DFT results

Within DFT-PBEsol, orthorhombic Sc2Co2MnFeGe4 (C222) (remark: not the ground state) is found to have a ScCoFeGe2–ScCoMnGe2 mixing energy (I-4m2 endmembers as reference) of 6.762 meV atom⁻¹, a ν (Hill average) of 0.318, a speed of sound (longitudinal, polycrystalline) of 5.694 km s⁻¹, a polycrystalline shear wave velocity of 2.939 km s⁻¹ and a Debye temperature Θ_D from the average sound velocity of 400.6 K.